formula & symmetry & theory & alloy formation enthalpy from the Pmm2 parent compounds Ga3AlN4 and Ga3AlP4 [meV per atom] \\
\hline
orthorhombic Ga3AlP2N2 & Pmm2 & r2SCAN meta-GGA & 267.8 \\